DFT results

Formula  Space group  Theory  K_0 [GPa]
ZrSi2O6  C2/c  r²SCAN  100
BaHg2Zn2S5  P2221  r2SCAN+rVV10  65
Ca2Ta2O7  Imma  r²SCAN  157
Ga2Fe4SrBa5Si3O21  P2  r2SCAN+U  88
Zn4H2SCl4  Cmc2_1  r²SCAN  23
VO  Cmcm  r2SCAN+U  183
Cd2Te3I2Br2  P2_1/m  r2SCAN+D4  17
Al3SiS6  P-6  r²SCAN  27
Re2CuO6  Immm  r²SCAN  215
Sn2ZrO6  P4_2/mnm  r²SCAN  209
Bi4Au3ThLaBa  Cc  r²SCAN  64
Ge2Te3  P-31m  r²SCAN  22
Sn2BaP2  R-3m  r2SCAN+rVV10  48
mitrofanovite Pt3Te4  R-3m  r2SCAN+D4  62
Pb2Cs2O3  I2_13  r²SCAN  20
CoWN2  P63/mmc  r²SCAN  288
Ti2VN3  P-3m1  r²SCAN  276
Ga2OF4  P2_1/c  r²SCAN  100
AgGeSbO5  Pna2_1  r2SCAN+rVV10  70
Al5C3N  P6_3/mmc  r²SCAN  180
Si2As  R-3m  r2SCAN+rVV10  43
Al3ScN4  Pmn2_1  r²SCAN  191
SrBa4O4  I4/m  r²SCAN  46
Sn5Ti4O18  P321  r²SCAN  211
Cd4Se3S  Pmn2_1  r²SCAN  53
AlZnKS3  Cc  r²SCAN  55
TcReTl2S4  P1  r2SCAN+rVV10  32
In4ScS6  C2/m  GGA-PBEsol  52
La4Ir6O19  I23  r²SCAN  137
Sn2Ru4TiZr  P4/mmm  r2SCAN+rVV10  222
Sc2HfTaRu4  P4/mmm  GGA-PBEsol  204
Mo4N3H  P6_3/mmc  GGA-PBEsol  359